Calculated properties

SnBa2(010) slab in #62, thickness t = 5.5 Å | WC (remark: doubtful: it includes the strain energy of another functional's geometry) | surface energy γ: 0.41 J m⁻²